Compound & Symmetry & Case & Theory & Remark & Result \\
\hline
IrPS₃Se & C2/m & two-dimensional crystal, 1 monolayer & r2SCAN+D3(BJ) & - & ionization energy 5.92 eV \\
Pt₂Ag₃ & I4/mmm & - & EAM (force field) & - & volume 15.7 Å³/atom \\
MgLaIrSi₂ (100) surface & I4̄m2 & 6.2 Å thick & r2SCAN & - & work function 3.70 eV \\
ordered LaGa₀.₅Al₃.₅ & P4̄m2 & neutral antisite Ga on the La sublattice, 30-atom supercell, referenced to the pure elements & MS1 & doubtful: it includes the strain energy of another functional's geometry & defect formation energy 3.13 eV \\
Y₂SbTe (110) surface & P4/mmm & 9.2 Å thick & HISS+SOC & doubtful & density of states within about 0.2 eV of the Fermi level 0.310 states/eV per atom \\
BaCuSn & P6₃/mmc & neutral native Sn interstitial, 24-atom supercell, referenced to the pure elements & rev-vdW-DF2 & doubtful: it includes the strain energy of another functional's geometry & defect formation energy -0.24 eV \\
Ga₃Al₂N₂P₃ & I4̄m2 & - & PBEsol & without LO-TO splitting & top optical phonon 545 cm-1 \\
WRh₄Pt₄ (001) surface & I4/mmm & 7.8 Å thick & optPBE-vdW & - & work function 5.35 eV \\
Si₈Ge₅CSn₂ & Pm & - & PBEsol & - & calculated band gap 0.00 eV \\
K₂RbAg₃O₆ & P2/m & - & PBEsol & - & energy of formation -0.74 eV/atom \\
CaMgAu₂ (110) surface & P4/mmm & 12.1 Å thick & HISS+SOC & - & work function 3.37 eV \\
ScCoP (010) surface & Pnma & 5.6 Å thick & r2SCAN+rVV10 & - & surface energy 2.39 J/m2 \\